{"formula": "Mo(CO)2 adsorbed on Mo(321)", "xc": "rev-vdW-DF2", "net Bader charge on the adsorbate [e]": -1.95, "work function change on adsorption (one adsorbate per 1.11 nm²) [eV]": 0.19, "highest harmonic wavenumber of the adsorbate [cm-1]": 1278}
{"formula": "gaseous WCl2(NH2)", "case": "name: amidodichlorotungsten", "xc": "ωB97M-V//ωB97X-D3(BJ)", "remark": "a ground state's spin is unsure", "change in the cation's energy on relaxing from the neutral's geometry [eV]": -0.34, "change in the anion's energy on relaxing from the neutral's geometry [eV]": -0.02}
{"formula": "5-atom molybdenum cluster on the bare (0001) face of β-Si₃N₄", "case": "not reacted with the substrate", "xc": "rev-vdW-DF2", "remark": "the same calculation in r2SCAN+rVV10 missed its lab check; an atom lies within the surface; the surface is metastable, as it has a lower form; the flat form isn't level", "energy of the heaped or upright form less the flat-lying form [eV]": -0.52}
{"formula": "gas-phase dissociative electron attachment e⁻ + TaMeCl3 → TaMeCl2⁻ + Cl", "xc": "r2SCAN-D4//ωB97X-D3(BJ)", "remark": "not checked against measurements; a ground state's spin is unsure", "thermochemical threshold energy at 0 K [eV]": 3.72}
{"formula": "alpha-Al₂O₃", "case": "Cl_O-Oᵢ complex, charge -1, atom: Al with 5 O at 1.79 to 2.04 Å and 1 Cl at 2.16 Å, 2.2 Å from the defect", "xc": "r2SCAN meta-GGA", "Bader charge of Al (ground state) [e]": 2.49, "change in the Bader charge of Al (from the perfect crystal) [e]": -0.02}
{"formula": "one Cl atom filling a single Si vacancy in the uppermost plane of the Co/Si-terminated CoSi₂ (110) facet", "case": "Cl does not stay on-site when relaxed", "xc": "r2SCAN+rVV10 on rescaled rev-vdW-DF2 geometries", "remark": "the same calculation in rev-vdW-DF2 missed its lab check on pure metals; metastable, as the impurity lies lower away from the site", "substitution energy (Cl taken from gaseous HCl minus ½ H2, Si returned to solid Si) [eV]": 0.36, "segregation energy (from the like site 3.8 Å deep, negative if this site is favored) [eV]": -3.17}
{"formula": "B3-type AlN with Lu at 4.17% cation-site occupancy", "case": "stress-free, Al₄₆Lu₂N₄₈ SQS supercell, one configuration", "xc": "r2SCAN+rVV10", "volume per cation site [Å³]": 21.24}
{"formula": "initially clean Si(100)-p(2×2) (asymmetric dimers) with 1.7 HCl/nm² added", "case": "recoil ejection of Cl from the surface, individual trajectory of chlorine recoiling perpendicularly outward from the very top of the slab, initial kinetic energy 5.04 eV, 1 Cl–Si bond to the surface, 0 K, 1.18 nm² cell", "xc": "r2SCAN molecular dynamics", "greatest force pulling the Cl back [eV/Å]": 2.61, "rise of the Cl at the greatest force [Å]": 0.60, "angle of its flight from the normal (as the Cl comes clear) [degrees]": 17, "kinetic energy of its lateral motion (as the Cl comes clear) [eV]": 0.06, "kinetic energy of the slab (as the Cl comes clear) [eV]": 0.29, "largest displacement in the slab (as the Cl comes clear) [Å]": 0.36}
{"formula": "loss of one N atom from adsorbed CH₃N to the surface, forming CH₃* and N*, on Si-terminated NiSi₂(111)", "xc": "rev-vdW-DF2", "remark": "this method missed its lab check", "activation barrier from the adsorbed reactant [eV]": 2.06}
{"formula": "gaseous LaCl", "case": "name: lanthanum monochloride", "xc": "ωB97M-V//ωB97X-D3(BJ)", "remark": "a ground state's spin is unsure; spin-contaminated", "ground-state spin multiplicity": 1}
{"formula": "amorphous InGaZnO4", "case": "O atom (bonded to 3 In; 2.71 Å from the defect) at an O vacancy (charge 0; the missing O was bonded to 3 In and 1 Ga; nearest metals Ga at 1.8 Å, In at 2.0 Å, In at 2.3 Å, In at 2.6 Å and Ga at 3.6 Å)", "xc": "r2SCAN meta-GGA", "remark": "such values missed their lab check; a learned potential made the glass; it may ionize in a larger cell", "quadrupole coupling C_Q of ¹⁷O [MHz]": 4.96, "field-gradient asymmetry η": 0.48}
{"formula": "O atom loss from gaseous WO(OH)₂ to form W(OH)₂", "xc": "ωB97M-V//ωB97X-D3(BJ)", "remark": "not checked against measurements; a ground state's spin is unsure", "bond dissociation energy at 0 K [eV]": 7.36}
{"formula": "amorphous In-Ga-Zn-O (In:Ga:Zn = 2:1:1)", "case": "Ga atom (bonded to 4 O at 1.84 to 1.89 Å), quenched sample no. 1, free of defects", "xc": "r2SCAN with semicore states", "remark": "such values missed their lab check; a learned potential made the glass", "quadrupole coupling C_Q of ⁷¹Ga [MHz]": 23.4}
{"formula": "SiMe4 adsorbed on bare anatase TiO2(101)", "case": "0.86 intact molecules per nm²", "xc": "r2SCAN+rVV10", "deformation energy of the surface [eV]": 0.04, "deformation energy of the adsorbate [eV]": 0.03, "interaction energy of the deformed adsorbate and surface [eV]": -0.73, "nonlocal dispersion term of the adsorption energy [eV]": -0.35}
{"formula": "isolated Te⁰–I⁰ atom pair", "case": "most stable electronic state found within the spin-unrestricted approach", "xc": "scalar-relativistic r2SCAN", "expectation value of S² (1.4 Å apart)": 0.76, "expectation value of S² (1.5 Å apart)": 0.76, "expectation value of S² (1.6 Å apart)": 0.76, "expectation value of S² (1.8 Å apart)": 0.76, "expectation value of S² (2 Å apart)": 0.76, "expectation value of S² (2.2 Å apart)": 0.76}
{"formula": "P21/c ZrO₂ co-doped with 12.5% Al and 6.25% Ti on the cation sublattice, charge-compensated by vacancies on 3.12% of O sites", "case": "stress-free, Zr₂₆Al₄Ti₂O₆₂ SQS supercell, one configuration", "xc": "r2SCAN+rVV10", "mean Bader charge of Al [e]": 2.59, "mean Bader charge of Zr [e]": 2.68, "mean Bader charge of Ti [e]": 2.31, "mean Bader charge of O [e]": -1.36}